Calculated properties

r2SCAN+rVV10 shifted to the HSE06 gap run on C16H32CuN14O6 (space group P-1) finished: direct absorption onset at α = 1 μm⁻¹ = 4.87 eV, calculated onset energy in excess of the band gap E_g = 0.80 eV, direct absorption onset at α = 10 μm⁻¹ = 5.58 eV, linear absorption coefficient (direct transitions, 589 nm) = 0.00 per μm, ideal solar conversion efficiency of a 0.5 micron thick PV cell without phonon-assisted absorption = 0.0 %
r2SCAN+rVV10 shifted to the HSE06 gap run on C9H20N4 (space group Cmc2_1, no. 36) finished: direct absorption onset at α = 1 μm⁻¹ = 6.11 eV, calculated onset energy in excess of the band gap E_g = 0.05 eV, direct absorption onset at α = 10 μm⁻¹ = 6.20 eV, linear absorption coefficient (direct transitions, 589 nm) = 0.00 per μm, ideal solar conversion efficiency of a 0.5 micron thick PV cell without phonon-assisted absorption = 0.0 %
r2SCAN+U+rVV10 shifted to the HSE06 gap run on CsCrCl3 (space group C2/c) finished: direct absorption onset at α = 1 μm⁻¹ = 3.34 eV, calculated onset energy in excess of the band gap E_g = 0.05 eV, direct absorption onset at α = 10 μm⁻¹ = 5.92 eV, linear absorption coefficient (direct transitions, 589 nm) = 0.00 per μm, ideal solar conversion efficiency of a 0.5 micron thick PV cell without phonon-assisted absorption = 0.8 %
r2SCAN+U shifted to the HSE06 gap run on AgNiScF6 (space group P-31c, no. 163) finished: direct absorption onset at α = 1 μm⁻¹ = 5.40 eV, calculated onset energy in excess of the band gap E_g = 0.41 eV, direct absorption onset at α = 10 μm⁻¹ = 6.35 eV, linear absorption coefficient (direct transitions, 589 nm) = 0.00 per μm, ideal solar conversion efficiency of a 0.5 micron thick PV cell without phonon-assisted absorption = 0.0 %
r2SCAN+rVV10 shifted to the HSE06 gap run on C20H18S2 (space group Cmc2_1, no. 36) finished: direct absorption onset at α = 1 μm⁻¹ = 4.28 eV, calculated onset energy in excess of the band gap E_g = 0.11 eV, direct absorption onset at α = 10 μm⁻¹ = 4.38 eV, linear absorption coefficient (direct transitions, 589 nm) = 0.00 per μm, ideal solar conversion efficiency of a 0.5 micron thick PV cell without phonon-assisted absorption = 0.0 %
r2SCAN shifted to the HSE06 gap run on GaF3 (space group Cmcm) finished: direct absorption onset at α = 1 μm⁻¹ = 8.14 eV, calculated onset energy in excess of the band gap E_g = 0.42 eV, direct absorption onset at α = 10 μm⁻¹ = 8.55 eV, linear absorption coefficient (direct transitions, 589 nm) = 0.00 per μm, ideal solar conversion efficiency of a 0.5 micron thick PV cell without phonon-assisted absorption = 0.0 %
r2SCAN shifted to the HSE06 gap run on La3Zn3Ge2SbO14 (space group P321) finished: direct absorption onset at α = 1 μm⁻¹ = 5.08 eV, calculated onset energy in excess of the band gap E_g = 0.31 eV, direct absorption onset at α = 10 μm⁻¹ = 6.04 eV, linear absorption coefficient (direct transitions, 589 nm) = 0.00 per μm, ideal solar conversion efficiency of a 0.5 micron thick PV cell without phonon-assisted absorption = 0.0 %
r2SCAN+rVV10 shifted to the HSE06 gap run on Rb3LiTh2S6 (space group C2/m) finished: direct absorption onset at α = 1 μm⁻¹ = 3.96 eV, calculated onset energy in excess of the band gap E_g = 0.17 eV, direct absorption onset at α = 10 μm⁻¹ = 4.15 eV, linear absorption coefficient (direct transitions, 589 nm) = 0.00 per μm, ideal solar conversion efficiency of a 0.5 micron thick PV cell without phonon-assisted absorption = 0.1 %
r2SCAN+rVV10 shifted to the HSE06 gap run on BeBrF (space group P2_1/c, no. 14) finished: direct absorption onset at α = 1 μm⁻¹ = 7.14 eV, calculated onset energy in excess of the band gap E_g = 0.29 eV, direct absorption onset at α = 10 μm⁻¹ = 7.70 eV, linear absorption coefficient (direct transitions, 589 nm) = 0.00 per μm, ideal solar conversion efficiency of a 0.5 micron thick PV cell without phonon-assisted absorption = 0.0 %
r2SCAN shifted to the HSE06 gap run on Na3LiSn2O6 (space group C2/m, no. 12) finished: direct absorption onset at α = 1 μm⁻¹ = 4.72 eV, calculated onset energy in excess of the band gap E_g = 0.22 eV, direct absorption onset at α = 10 μm⁻¹ = 5.21 eV, linear absorption coefficient (direct transitions, 589 nm) = 0.00 per μm, ideal solar conversion efficiency of a 0.5 micron thick PV cell without phonon-assisted absorption = 0.0 %
r2SCAN+rVV10 shifted to the HSE06 gap run on AlSbO3 (space group P2_12_12_1, no. 19) finished: direct absorption onset at α = 1 μm⁻¹ = 5.25 eV, calculated onset energy in excess of the band gap E_g = 0.06 eV, direct absorption onset at α = 10 μm⁻¹ = 5.35 eV, linear absorption coefficient (direct transitions, 589 nm) = 0.00 per μm, ideal solar conversion efficiency of a 0.5 micron thick PV cell without phonon-assisted absorption = 0.0 %
r2SCAN shifted to the HSE06 gap run on NASICON-type AgTi2(PO4)3 finished: direct absorption onset at α = 1 μm⁻¹ = 3.79 eV, calculated onset energy in excess of the band gap E_g = 0.06 eV, direct absorption onset at α = 10 μm⁻¹ = 4.04 eV, linear absorption coefficient (direct transitions, 589 nm) = 0.00 per μm, ideal solar conversion efficiency of a 0.5 micron thick PV cell without phonon-assisted absorption = 0.3 %
r2SCAN+rVV10 shifted to the HSE06 gap run on C14H14FNO2 (space group P-1, no. 2) finished: direct absorption onset at α = 1 μm⁻¹ = 5.19 eV, calculated onset energy in excess of the band gap E_g = 0.06 eV, direct absorption onset at α = 10 μm⁻¹ = 5.28 eV, linear absorption coefficient (direct transitions, 589 nm) = 0.00 per μm, ideal solar conversion efficiency of a 0.5 micron thick PV cell without phonon-assisted absorption = 0.0 %
r2SCAN+rVV10 shifted to the HSE06 gap run on ScI3 (space group R-3, no. 148) finished: direct absorption onset at α = 1 μm⁻¹ = 3.29 eV, calculated onset energy in excess of the band gap E_g = 0.25 eV, direct absorption onset at α = 10 μm⁻¹ = 3.35 eV, linear absorption coefficient (direct transitions, 589 nm) = 0.00 per μm, ideal solar conversion efficiency of a 0.5 micron thick PV cell without phonon-assisted absorption = 2.1 %
r2SCAN shifted to the HSE06 gap run on BaNd2BeO5 (space group P2_1/c, no. 14) (remark: 4f levels left out) finished: direct absorption onset at α = 1 μm⁻¹ = 5.85 eV, calculated onset energy in excess of the band gap E_g = 0.43 eV, direct absorption onset at α = 10 μm⁻¹ = 6.25 eV, linear absorption coefficient (direct transitions, 589 nm) = 0.00 per μm, ideal solar conversion efficiency of a 0.5 micron thick PV cell without phonon-assisted absorption = 0.0 %
r2SCAN shifted to the HSE06 gap run on Sc2TeO6 (space group P321) finished: direct absorption onset at α = 1 μm⁻¹ = 5.39 eV, calculated onset energy in excess of the band gap E_g = 0.43 eV, direct absorption onset at α = 10 μm⁻¹ = 5.97 eV, linear absorption coefficient (direct transitions, 589 nm) = 0.00 per μm, ideal solar conversion efficiency of a 0.5 micron thick PV cell without phonon-assisted absorption = 0.0 %
r2SCAN shifted to the HSE06 gap run on Ca4CdF10 (space group R-3m, no. 166) finished: direct absorption onset at α = 1 μm⁻¹ = 7.45 eV, calculated onset energy in excess of the band gap E_g = 0.51 eV, direct absorption onset at α = 10 μm⁻¹ = 8.19 eV, linear absorption coefficient (direct transitions, 589 nm) = 0.00 per μm, ideal solar conversion efficiency of a 0.5 micron thick PV cell without phonon-assisted absorption = 0.0 %
r2SCAN+U+rVV10 shifted to the HSE06 gap run on Mn(NH2SO3)2·4H2O (space group P2_1/c, no. 14) finished: direct absorption onset at α = 1 μm⁻¹ = 7.55 eV, calculated onset energy in excess of the band gap E_g = 1.90 eV, direct absorption onset at α = 10 μm⁻¹ = 8.74 eV, linear absorption coefficient (direct transitions, 589 nm) = 0.00 per μm, ideal solar conversion efficiency of a 0.5 micron thick PV cell without phonon-assisted absorption = 0.0 %
r2SCAN shifted to the HSE06 gap run on Ba2SrMoO6 (space group C2/m, no. 12) finished: direct absorption onset at α = 1 μm⁻¹ = 3.98 eV, calculated onset energy in excess of the band gap E_g = 0.44 eV, direct absorption onset at α = 10 μm⁻¹ = 4.14 eV, linear absorption coefficient (direct transitions, 589 nm) = 0.00 per μm, ideal solar conversion efficiency of a 0.5 micron thick PV cell without phonon-assisted absorption = 0.1 %
r2SCAN+rVV10 shifted to the HSE06 gap run on SrB2Se4 (space group R-3, no. 148) finished: direct absorption onset at α = 1 μm⁻¹ = 3.21 eV, calculated onset energy in excess of the band gap E_g = 0.00 eV, direct absorption onset at α = 10 μm⁻¹ = 3.41 eV, linear absorption coefficient (direct transitions, 589 nm) = 0.00 per μm, ideal solar conversion efficiency of a 0.5 micron thick PV cell without phonon-assisted absorption = 2.7 %
r2SCAN shifted to the HSE06 gap with spin–orbit coupling run on Rb2BiMoO4(PO4) (space group Ibca, no. 73) finished: direct absorption onset at α = 1 μm⁻¹ = 4.62 eV, calculated onset energy in excess of the band gap E_g = 0.14 eV, direct absorption onset at α = 10 μm⁻¹ = 4.65 eV, linear absorption coefficient (direct transitions, 589 nm) = 0.00 per μm, ideal solar conversion efficiency of a 0.5 micron thick PV cell without phonon-assisted absorption = 0.0 %
r2SCAN+rVV10 shifted to the HSE06 gap run on RbCaBr3 (space group Pnma, no. 62) finished: direct absorption onset at α = 1 μm⁻¹ = 5.99 eV, calculated onset energy in excess of the band gap E_g = 0.03 eV, direct absorption onset at α = 10 μm⁻¹ = 6.39 eV, linear absorption coefficient (direct transitions, 589 nm) = 0.00 per μm, ideal solar conversion efficiency of a 0.5 micron thick PV cell without phonon-assisted absorption = 0.0 %
r2SCAN+rVV10 shifted to the HSE06 gap run on K4SiSe4 (space group P4_2/nmc, no. 137) finished: direct absorption onset at α = 1 μm⁻¹ = 3.75 eV, calculated onset energy in excess of the band gap E_g = 0.50 eV, direct absorption onset at α = 10 μm⁻¹ = 4.22 eV, linear absorption coefficient (direct transitions, 589 nm) = 0.00 per μm, ideal solar conversion efficiency of a 0.5 micron thick PV cell without phonon-assisted absorption = 0.7 %
r2SCAN shifted to the HSE06 gap run on Rb2CdH4 (space group Pnma, no. 62) finished: direct absorption onset at α = 1 μm⁻¹ = 5.05 eV, calculated onset energy in excess of the band gap E_g = 0.18 eV, direct absorption onset at α = 10 μm⁻¹ = 5.25 eV, linear absorption coefficient (direct transitions, 589 nm) = 0.00 per μm, ideal solar conversion efficiency of a 0.5 micron thick PV cell without phonon-assisted absorption = 0.0 %